DFT results

| Compound | Space group | Theory | Result |
|---|---|---|---|
| Hf2NiIr | P21/m, no. 11 | DFT (r2SCAN) | Fermi-level density of states 0.62 per eV per atom |
| NaLi2TlF6 | R3, no. 146 | hybrid DFT (HSE06) | calculated E_g (direct) 5.15 eV; calculated electronic band gap E_g with SOC included 5.08 eV; calculated smallest direct gap including spin–orbit coupling (SOC) 5.13 eV |
| TlCu2S2 | I4/mmm, no. 139 | DFT (r2SCAN) | width of the hyperbolic region 0.18 eV; average interband contribution to Im(ε) in the 800–2500 nm range 3.9 |
| Ag8SeCl6 | R-3, no. 148 | DFT (r2SCAN) | closest Ag–Cl contact distance 2.58 Å; closest Ag–Se contact distance 2.70 Å |
| Rb2CuCl2F2 | I4/mmm | r2SCAN+U | absolute value of the nuclear quadrupole coupling constant of copper 124 MHz; highest zero-field quadrupole resonance frequency of the Cu nuclei 62.0 MHz; V_zz(Cl) 13.3 ×10²¹ V/m²; EFG asymmetry (Cl) 0.00; absolute value of the nuclear quadrupole coupling constant of chlorine 26.2 MHz; highest zero-field quadrupole resonance frequency of the Cl nuclei 13.1 MHz |
| Pt5TlSi | P4/mmm, no. 123 | DFT (r2SCAN) | (ρλ)_max (worst transport axis) 17.5 ×10⁻¹⁶ Ω m² |
| Rb3NaNp3S8 | R-3m, no. 166 | r2SCAN+rVV10 | barycentre of the filled part of the S 3p band referenced to the valence band edge E_v -1.91 eV |
| SrAl4O7 | C2/c, no. 15 | DFT (r2SCAN) | mean Bader charge on strontium atoms 1.67 e; mean Bader charge on aluminum atoms 2.57 e; mean Bader charge on oxygen atoms -1.70 e |
| RbSrBeCl5 | C2/c, no. 15 | r2SCAN+rVV10 | closest Be–Cl contact distance 2.04 Å; closest Sr–Cl contact distance 2.74 Å; closest Rb–Cl contact distance 3.07 Å |
| BiCuCr2O8 | I-4m2, no. 119 | r2SCAN+U shifted to the HSE06 gap | long-wavelength refractive index 2.71; clamped-ion dielectric permittivity ε(∞) 7.33; n at 589 nm 2.66; Δn(λ → ∞) 0.343; Δn at 589 nm 0.054; E_onset (direct absorption, α = 1/μm) 1.40 eV |
| Y6CSe5 | C2/m, no. 12 | DFT (r2SCAN) | width of the hyperbolic region 0.00 eV; average interband contribution to Im(ε) in the 800–2500 nm range 11 |
| Li4YOsO6 | C2 | DFT (r2SCAN) | closest Os–O contact distance 1.97 Å; closest Li–O contact distance 1.98 Å; closest Y–O contact distance 2.23 Å |
| U3Pt3Sn4 | I-43d, no. 220 | DFT (r2SCAN) | absolute value of the spin moment μ_S at the U site (SOC included) 2.08 μ_B |
| MnNb2Se6 | C2/m, no. 12 | hybrid DFT (HSE06) | calculated band-gap energy 0.0 eV |
| CmO2 | Fm-3m, no. 225 | DFT (r2SCAN) | average Bader charge of Cm 2.34 e; mean Bader charge on oxygen atoms -1.17 e |
| CaAl5 | P6/mmm, no. 191 | DFT (r2SCAN) | V_zz(Ca) 1.43 ×10²¹ V/m²; EFG asymmetry (Ca) 0.00; absolute value of the nuclear quadrupole coupling constant of calcium 1.41 MHz; highest zero-field quadrupole resonance frequency of the Ca nuclei 0.303 MHz |